Simulation summary

Cd₂HgTe₃ [P4̄m2], neutral point defect V_Cd (site 2 of 3), 24-atom cell, from the pure elements; HSE06 (remark: doubtful: it includes the strain energy of another functional's geometry); defect formation energy 3.28 eV